MnP-type NiSi (100) (d_slab = 10.2 Å) was studied in r2SCAN+rVV10, where its N(E) within ~0.2 eV of E_F equals 0.385 states/eV per atom.
orthorhombic TaNi3 was studied in GGA-PBEsol, where its N(E) within ~0.2 eV of E_F equals 0.635 states/eV per atom.
Within LDA, a slab cut parallel to the (001) plane of Ag (approximately 10 Å thick) is found to have a N(E) within ~0.2 eV of E_F of 0.265 states/eV per atom.
A two-dimensional crystal of rhombohedral InGaSe3 (R3m) (3-layer) was studied in LDA, where its N(E) within ~0.2 eV of E_F equals 0.069 states/eV per atom.
The (100) surface of SrCuNiAs2 (I-4m2) (8.3 Å film) was studied in LDA, where its N(E) within ~0.2 eV of E_F equals 0.442 states/eV per atom.
Within WC, orthorhombic HfTa3 (010) (Cmmm) (d_slab = 11.8 Å) is found to have a N(E) within ~0.2 eV of E_F of 1.445 states/eV per atom.
Within GGA-PBEsol, φ-AgIn2 is found to have a N(E) within ~0.2 eV of E_F of 0.417 states/eV per atom.
A two-dimensional crystal of rhombohedral TaTe2 (R-3m) (3-layer) was studied in LDA, where its N(E) within ~0.2 eV of E_F equals 0.641 states/eV per atom.